{"compound": "a-InGaZnO4 (6.9 OH/nm²)", "system": "O atom (in HMgO; bonded to H and Mg, and to Zn of the surface) of the adsorbed product of the step O-Mg(C5H5)* + H2O → O-Mg(OH)* + CpH (earlier: MgCp2 binds at O-H and loses Cp as CpH), adsorbate coverage of 0.86 per nm²", "method": "PBEsol ΔSCF on r²SCAN+rVV10 geometries", "remark": "its lab check passed, but had no case like this; one small patch, and a learned potential made the glass; the surface is metastable, as it has a lower form; the product may have lower forms", "binding energy Eb of the oxygen 1s level with respect to the vacuum level of the surface without adsorbates (calibrated to one measured line) [eV]": 536.10, "O 1s BE shift from the substrate signal [eV]": 1.46}